DFT results

Formula, Symmetry, Functional, Result
Ca2La2Co, P4/mmm, DFT-r2SCAN, mean Bader effective charge QB of Ca 0.76 e; mean Bader effective charge QB of La 0.26 e; mean Bader effective charge QB of Co -2.06 e
ordered Rb1.5Na0.5MnCl4, P-3m1, r²SCAN+U+rVV10, DOS effective mass md* of the conduction band 0.56 m_0; effective density of states in the conduction band at room temperature 1.1e+19 per cm³; ΔE to next CB (same spin) 0.33 eV; hole mass 4.1 m_0; effective hole mass for density of states calculations 7.4 m_0; VB effective density of states at room temperature 5.1e+20 per cm³
Y12Cu6Ga, Im-3, DFT-r2SCAN, bulk modulus B 58 GPa
Fe3Zn13, Amm2, DFT-r2SCAN, density of states at the Fermi level 0.36 per eV per atom